Computed values

Formula	System	Theory	Result
HCHO on an otherwise clean Ru(0001) surface	coverage 0.99 per nm², intact	r²SCAN+rVV10	Bader charge on the adsorbate (net, positive for electron loss) -0.63 e; ΔΦ_ads -0.17 eV
CHCC_ads on molybdenum (321)	-	rev-vdW-DF2	Bader charge on the adsorbate (net) -1.57 e; work function change upon adsorption at one adsorbate per 1.11 nm² -0.01 eV; harmonic ν_max of the adsorbate 3043 cm-1